DFT results

orthorhombic Ca3PSb in Pmmn, in the unit cell of Sr3PSb
functional: DD-r2SCANH
theoretical smallest direct gap: 1.631 eV
median energy of the optical transitions: 3.803 eV

orthorhombic Ga5AlN6 in Pmm2
functional: r²SCAN
theoretical smallest direct gap: 2.455 eV